Simulation summary

1. monoclinic CuFr₄Sb₂Cl₁₂ (space group No. 12): HSE maximum absolute site-projected moment within Cu spheres 0.61 μB
2. tetragonal PdTl₂LiF₆ (space group No. 139): HSE maximum absolute site-projected moment within Pd spheres 0.62 μB, maximum absolute site-projected moment within F spheres 0.11 μB